Computed values

triclinic NH₄HPCl₃ (space group P1̄, No. 2) / r²SCAN+D4 / crystal density: 1.69 g/cc / formation energy ΔEcp relative to the most competing phases: 36 meV per atom
monoclinic PrCuSe₂ (space group P2₁/c, No. 14) / r²SCANh / crystal density: 6.57 g/cc / formation energy ΔEcp relative to the most competing phases: -25 meV per atom
IrTeI (space group P3m1) / r²SCAN+rVV10 / net magnetic moment μ: 0.00 μ_B/atom
rhombohedral perovskite caesium germanium iodide / r²SCAN+rVV10 / energy required to release solid I: 0.53 eV per atom / weight loss as iodine in the first decomposition step: 43.3 %
vacancy-ordered double perovskite rubidium hexabromotellurate (space group Fm3̄m, No. 225) / PBE / cell volume per atom: 38.0 Å³ per atom
monoclinic Cr₃V₁₆O₂₀ (space group C2/m, No. 12) / r²SCAN+U / net magnetic moment μ: 0.05 μ_B/atom
triclinic LiMg₂AgC₆ (space group P1, No. 1) / r²SCAN / crystal density: 2.50 g/cc / formation energy ΔEcp relative to the most competing phases: 433 meV per atom / E_coh: 5.00 eV per atom
tetragonal PaOs₄B₄ (space group P4₂/n, No. 86) / PBEsol / formation energy per atom: -0.36 eV per atom
tetragonal Li₄RhO₄ (space group P4₂/mcm, No. 132) / r²SCAN / maximum altermagnetic spin splitting: 0.18 eV / average altermagnetic spin splitting: 0.034 eV / energy of the lowest non-altermagnetic order relative to the lowest altermagnetic order: 0.0 meV per magnetic atom
monoclinic La₂FeMoO₆ (space group P2₁/c, No. 14) / r²SCAN / cell volume per atom: 12.7 Å³ per atom
antifluorite lithium polonide / r²SCAN+rVV10 / cell volume per atom: 24.8 Å³ per atom
trigonal ScCuZnP₂ (space group P3m1, No. 156) / r²SCAN / cell volume per atom: 16.2 Å³ per atom
Ra3Dy4O9 (space group R32) / r²SCAN / cell volume per atom: 17.5 Å³ per atom
trigonal CuGaF₆ (space group P321, No. 150) / PBE / net magnetic moment μ: 0.00 μ_B/atom
KMo2AsTe (space group P-6m2) / r²SCAN+rVV10 / cell volume per atom: 29.0 Å³ per atom
trigonal NaCaAu₂Sb₂ (space group P3m1, No. 156) / r²SCAN+rVV10 / bulk modulus B0: 63 GPa